Compound & Space group & Case & Theory & Remark & Result \\
\hline
splitting of chemisorbed RuHCl(CO)$_{3}$ into adsorbed RuCl(CO)$_{3}$ and a hydrogen adatom on Al-terminated RuAl(100) & - & - & r2SCAN+rVV10//rev-vdW-DF2 & the same calculation in rev-vdW-DF2 missed its lab check; the barrier may be too low, as DFT didn't follow the whole path & activation barrier from the adsorbed reactant 0.76 eV \\
[Hf(C$_{2}$H$_{5}$NO$_{2}$)(OH)$_{4}$(H$_{2}$O)] dissolved in water & - & octahedral, singlet, ligand bound by 1 carboxyl O, protonated at amine N; ligand, in any protonation state: glycinate & ωB97M-V/SMD//B3LYP-D4 with 12 explicit outer waters & - & total intrinsic atomic orbital charge on the outer waters -0.13 e \\
Mo(110) (clean surface) & - & N atom (bonded to 2 C and Sn, and to Mo of the surface; one of 2 alike) of intact adsorbed Sn(NMe2)4, coverage 0.89 per nm² & r2SCAN+rVV10 & at best metastable, as a reacted form is lower & bond length N-C 1.45 Å; bond length N-Sn 2.30 Å; bond length N-Mo (to the surface) 2.22 Å; height above the adsorbate-free surface's top heavy atom 2.3 Å \\
the gas-phase reaction Si(OCH3)3(CH2CH2CH3) + Si(O)(OSiH3)3 → Si(OCH3)3(CH2CH2CH2) + Si(OH)(OSiH3)3 & - & second reactant: a molecular model of a non-bridging oxygen, which is an Si-O radical; surface modeled: silica & r2SCAN-D4//ωB97X-D3(BJ) & not checked against measurements & reaction enthalpy at 298 K -89.6 kJ/mol \\
gas-phase reaction ZnBr2 + HF → ZnFBr + HBr & - & - & CCSD(T)//PBE0-D3(BJ) & not checked against measurements; the saddle lies below the separated products; the barrier from the reactants' complex may be much higher & activation enthalpy at 298 K (one step, from separated reactants) 48.6 kJ/mol \\
Pd3Si & Pnma & r2SCAN structure, axes c < a < b & r2SCAN with spin–orbit coupling & - & product ρλ of resistivity and mean free path (constant mean free path, along a) 32.9 ×10⁻¹⁶ Ω m²; product ρλ of resistivity and mean free path (constant mean free path, along b) 27.9 ×10⁻¹⁶ Ω m²; product ρλ of resistivity and mean free path (constant mean free path, along c) 35.6 ×10⁻¹⁶ Ω m²; product ρλ of resistivity and mean free path (constant mean free path, from the conductivity's mean over directions) 31.8 ×10⁻¹⁶ Ω m² \\
amorphous SiO$_{2}$ surface with an OH density of 4.1 nm⁻² & - & bis(tert-butylimido)bis(dimethylamido)molybdenum adsorbed on a full inhibitor layer of bis(dimethylamino)dimethylsilane (bound by SiMe2(NMe2)2 + H* → SiC4H12N* + C2H7N; 2.1 per nm²), 1.45 nm² cell & transition-state theory on optB88-vdW//r2SCAN+rVV10 & not checked against measurements; one patch of a glass that a learned potential made; the slab has a lower form; with estimated vibrations & log10 of the rate constant of molecular desorption in s⁻¹ (150 °C) 7.4; log10 of the rate constant of molecular desorption in s⁻¹ (250 °C) 9.8; log10 of the rate constant of molecular desorption in s⁻¹ (350 °C) 11.4 \\
formation of RhH$_{2}$I(CO)$_{3}$ from RhH(CO)$_{3}$ and HI by gas-phase oxidative addition & - & - & ωB97X-D3(BJ) & the path may end in a higher isomer of the product & I-H distance (broken bond, in the product) 4.26 Å; I-H Mayer bond order (broken bond, in the product) 0.07; Rh-I distance (new bond in the product) 2.70 Å; Rh-I Mayer bond order (new bond in the product) 0.86; Rh-H distance (new bond in the product) 1.57 Å; Rh-H Mayer bond order (new bond in the product) 0.85 \\
indium zinc oxide (amorphous, 1 In per 1 Zn) & - & O atom (bonded to 2 In and 1 Zn; to 3 In and 1 Zn without the defect; 2.55 Å from the defect) at an O vacancy (charge +2; the missing O was bonded to 3 In and 2 Zn; nearest metals In at 2.0 Å, In at 2.4 Å, Zn at 2.5 Å, Zn at 2.7 Å and In at 2.7 Å) & r2SCAN & not checked against measurements; a learned potential made the glass; without the cell's charged background, about 0.2 eV higher per unit of positive charge; with the core hole its sign may differ & initial-state O 1s binding-energy shift (relative to its element's mean in the defect-free film) -0.81 eV; initial-state O 1s binding-energy shift (relative to the same atom without the defect) -0.14 eV \\
gaseous RhMeCl & - & name: chloro(methyl)rhodium & ωB97M-V//ωB97X-D3(BJ) & not checked against measurements & vertical ionization energy 8.90 eV; adiabatic ionization energy 8.78 eV; vertical electron affinity 1.55 eV; adiabatic electron affinity 2.14 eV; anion vertical detachment energy 2.74 eV \\
gas-phase reaction IrCl(PF3)2 + H2 → IrH(PF3)2 + HCl & - & - & transition-state theory on ωB97M-V//PBE0-D3(BJ) & not checked against measurements; the saddle lies below the separated products; oxidative addition wasn't searched & log10 of the rate per molecule in s⁻¹ under 100 Pa of the co-reactant (200 °C) -2.9; log10 of the rate per molecule in s⁻¹ under 100 Pa of the co-reactant (300 °C) -0.8; log10 of the rate per molecule in s⁻¹ under 100 Pa of the co-reactant (400 °C) 0.6 \\
a-InGaZnO$_{4}$ (low density, 5.53 g/cc) & - & Zn atom (bonded to 4 O; 3.50 Å from the defect) at an O vacancy holding one H (charge -1; as H on metal; the missing O was bonded to 2 In and 1 Ga; nearest metals Ga at 2.0 Å, In at 2.6 Å, In at 2.9 Å, Ga at 2.9 Å and Zn at 3.3 Å) & r2SCAN & such values missed their lab check; a learned potential made the glass; metals trap two of the electrons, and in HSE06 such forms are almost never as stable as charge +1; the sign means little, as η is near 1 & quadrupole coupling C_Q of ⁶⁷Zn 14.4 MHz; field-gradient asymmetry η 0.94 \\
organosilicate glass (SiCOH) with CH3/Si = 1/3 (Si$_{30}$C$_{10}$O$_{55}$H$_{30}$ model) & - & one Cl2 molecule & r2SCAN on r2SCAN+rVV10 geometries & not checked against measurements; the glass is a bond-switching model & solution energy at the lowest site (from the free gas, negative if bound, median over 5 cells) -0.17 eV \\
aqueous cleavage of the Si-F bond of Si(OH)3-F by water (helped by NH4⁺) & - & 3 further explicit waters, etchant at 1 mol/L, associative path & ωB97M-V/SMD//B3LYP-D4 & this method missed its lab check & electronic energy of the reactant complex relative to the separated reactants -51.0 kJ/mol; electronic energy of the first transition state relative to the separated reactants (Si-O forms) -22.1 kJ/mol; electronic energy of the first intermediate relative to the separated reactants (adduct) -37.8 kJ/mol; electronic energy of the second transition state relative to the separated reactants (H transfer) -19.6 kJ/mol; electronic energy of the second intermediate relative to the separated reactants (adduct) -21.1 kJ/mol; electronic energy of the third transition state relative to the separated reactants (Si-F breaks and 2 H transfers) 5.6 kJ/mol \\
layered hexagonal (held flat) AlN with Mg on 16.7% of the cation sites and Ta on 8.33% of the cation sites & - & stress-free, one quasi-random Al36Mg8Ta4N48 cell & HSE06 on r2SCAN+rVV10 geometries & not checked against measurements & highest filled level relative to the wurtzite phase's (aligned at the anions) 0.62 eV; lowest empty level relative to the wurtzite phase's (aligned at the anions) -0.54 eV \\
aqueous-phase scission of the germanium–oxygen bond in GeCl$_{2}$(OH)-OGeH$_{3}$ (a molecular model for GeO$_{2}$) by H$_{2}$O$_{2}$ (whose oxygen–oxygen bond stays intact) & - & 3 further explicit waters, etchant at 1 mol/L, associative path & PBE0-D3(BJ)/SMD//B3LYP-D4 & this method missed its lab check; in ωB97M-V/SMD it lies below a neighboring minimum, so is no barrier from that side & Gibbs energy of the first transition state relative to the separated reactants (Ge-O forms and H transfer, 25 °C) 34.1 kJ/mol; Gibbs energy of the second transition state relative to the separated reactants (H transfer, 25 °C) 37.0 kJ/mol \\